First-principles data

* YNi4Sn6 (space group I-42m), (001) surface, 13.9 Å film: HSE12s calculated bandgap 0.0 eV
* Mg3Pt7 (space group C2/m), (100) surface, 20.8 Å film: TASK vacuum work function 3.6 eV
* La13Zn2 (space group P-1, #2), La_i[0], 30 atoms/cell: HISS electronic density of states near the Fermi level (within about 0.4 eV) 0.981 states/eV per atom
* SrPdSb (100) surface (space group I41md, #109), 6.7 Å thick film: r²SCAN calculated bandgap 0.0 eV
* Y8FeSb3Te4 (space group R-3m, #166): PBEsol+DMFT calculated bandgap 0.0 eV
* 2H-MoSSe (space group P63mc), sheet, 4 layers: PET-OMat-S+D3(BJ) (machine-learned potential) energy of cleavage 0.6 J/m^2
* Cu2ZnSnSSe3 (space group P1, #1): SCAN+rVV10 calculated largest energy gap near the Fermi level 0.310 eV, calculated energy gap between occupied and unoccupied states 0.103 eV [experiment: Cu2ZnSn(S0.25Se0.75)4 (alloy, kesterite, I-4): optical gap = 1.1 eV (film, solar cell absorber, S/(S+Se) ratio by EDS, external quantum efficiency)]
* Ru2Co3 (110) surface (space group Immm, #71), 8.4 Å thick film: LDA calculated bandgap 0.0 eV
* LaCo4B (space group P6/mmm, #191), Y_La (18-fold site), 1 out of 6: GGA-PBEsol ΔE_sub -0.7 eV
* Mg5Zn3O8 (space group R-3m), Cu substituting for Mg (site 2 of 3), 20% Cu: r²SCAN net magnetic moment of the simulation cell (spin only) 1 Bohr magnetons, maximum atom-resolved spin moment 0.661 Bohr magnetons
* CoPtSi (space group F-43m, #216), V_Co[0], 24-atom simulation cell, with respect to the elemental phases: MACE-MPA-0 (machine-learned potential) ΔE_f 0.7 eV
* CuAlSe2 (space group R3m, #160), Cd_Al, 1 out of 7: GGA-PBEsol electronic density of states near the Fermi level (within about 0.4 eV) 0.157 states/eV per atom
* Cu3Zn (space group C2/m, #12), V_Cu[0] (site 2 of 3), 32-site supercell, μ_Zn at the Zn-rich limit: GGA-PBEsol ΔE_f 0.9 eV
* FeB-type TiSi (110) surface (space group Pnma, #62), 4.7 Å thick film: vdW-DF-cx electronic density of states near the Fermi level (within about 0.2 eV) 0.875 states/eV per atom
* Ni8Al (space group I4/mmm): HISS net magnetic moment μ 0.6 μB per atom
* AlB2 (space group P6/mmm, #191), Co_Al, 1 out of 18: GGA-PBEsol (remark: doubtful) ΔE_sub 0.2 eV
* Nb2Co2SiGe (space group P-4m2): OFR2 V/N 15 Å³/atom
* Y8Sb3PTe4 (space group R-3m, #166), Sb_Y[0] (next to 3 Sb and 3 Te), 32 atoms/cell: LDA electronic density of states near the Fermi level (within about 0.4 eV) 0.407 states/eV per atom
* cubic CaF2 (311) surface, 21.2 Å thick film: HSE electron affinity 1.2 eV
* KGeH3 (space group Pmn21), neutral H vacancy (site 2 of 2), 40-atom cell, from the pure elements: HSE (remark: doubtful: it includes the strain energy of another functional's geometry) ΔE_f 0.9 eV
* Ta3W2Mo (010) surface (space group Cmmm, #65), 20.3 Å thick film: AM05 (remark: doubtful: it includes the strain energy of another functional's geometry) surface energy γ 3.3 J/m^2
* Hf2WTiC4 (11-20) surface (space group R3m, #160), 7.9 Å thick film: PET-OMat-S (machine-learned potential) surface energy γ 3.0 J/m^2
* Fe2Co3 (space group P3m1, #156), Al_Fe (site 1 of 4), doped with 6.25% aluminum: GGA-PBEsol (remark: doubtful) unit-cell edge length a 2.452 Å, c 19.88 Å, average bond length at the dopant site (12 nearest neighbors) 2.483 Å, change in cell volume per atom 1.063 %
* NdZnAsO (100) surface (space group P4/nmm, #129), 4.0 Å thick film: r²SCAN electron affinity 4.1 eV